Computed values

Within r²SCAN, the (001) surface of Sc2SbO2 (space group I4/mmm) is found to have a surface energy of 0.9 J/m2.

A (001)-oriented surface of ordered Cd0.5Zn0.5Sb0.5As0.5 (space group P2_1/c, no. 14) was studied in r²SCAN, where its surface energy equals 0.4 J/m2.

A (221)-oriented surface of intermetallic Hf4IrPt3Sn4 (space group P-43m, no. 215) was studied in r²SCAN, where its surface energy equals 1.9 J/m2.

A (112)-oriented surface of MgGe3P2 (space group I-4m2, no. 119) was studied in r²SCAN, where its surface energy equals 0.8 J/m2.

Within r2SCAN+U, a (001)-oriented surface of orthorhombic YFeO3 (space group Pnma, no. 62) is found to have a surface energy of 1.5 J/m2.

Within r²SCAN, a (321)-oriented surface of Fe3Si (iron silicide) (space group Pm-3n, no. 223) is found to have a surface energy of 2.2 J/m2.

Within r²SCAN, a (100)-oriented surface of Ba3Bi2O6 (barium bismuth oxide) (space group I4/mmm, no. 139) is found to have a surface energy of 0.4 J/m2.

The (101) surface of Ac2BeO4 (space group P21/c) was studied in r²SCAN, where its surface energy equals 0.9 J/m2.